DFT results

When K3ErO3 (C2/m) is calculated with DFT-r2SCAN, the volume is 21.0 Å³ per atom.